DFT results

Formula & Space group & Functional & Remark & Formation energy referenced to the C2/c phases of CaFeGe$_2$O$_6$ and CdFeGe$_2$O$_6$ [meV/atom] \\
\hline
monoclinic Fe$_2$CdCaGe$_4$O$_{12}$ & C2, #5 & TM & doubtful: it includes the strain energy of another functional's geometry & 36.19 \\